Computed values

| Formula | Space group | Method | Energy of mixing ΔE_mix (reference states: In5GaAs2Sb4 and In5GaP2Sb4, both in space group Cm) [meV per atom] |
|---|---|---|---|
| In5GaAsPSb4 | Cm | r2SCAN | -0.001 |